Computed values

Pb₄CdS₅ (space group Immm), (001) facet, film 10.3 angstroms in thickness; LDA; calculated bandgap 0.00 eV
Mg₂GeSiN₄ (space group Pmn2₁); OFR2; calculated bandgap 2.57 eV